Calculated properties

formula; symmetry; case; method; result
Y2PtSi (yttrium platinum silicide); -; slab cut parallel to the (001) plane, about 7 Å thick (on the ordered crystal's own axes), with Lu for the outermost Y; r2SCAN; electron work function 2.8 eV
MgHN; Ama2; (110) surface, 3.5 Å film; mBEEF; computed direct band gap 2.464 eV
WNbS2Te2; -; Se-on-S substitution (Se_S) (next to 2 Nb and 1 W) in a sheet, 1 in 12; SevenNet-0 (machine-learned potential); ΔE_sub 0.3 eV
Sc3HfTiN4; C2/m; -; HSE06; computed band gap 0.0 eV